{"formula": "amorphous Ga-Zn oxide (Ga:Zn = 5:1)", "case": "Ga atom (bonded to 4 O; 3.42 Å from the defect) at interstitial H (charge +1; as a hydroxyl; nearest metals Ga at 2.5 Å, Ga at 2.5 Å, Ga at 2.8 Å, Zn at 3.1 Å and Zn at 3.3 Å)", "xc": "LAK on r2SCAN geometries", "remark": "such values missed their lab check; a learned potential made the glass", "quadrupole coupling C_Q of ⁷¹Ga [MHz]": 20.7}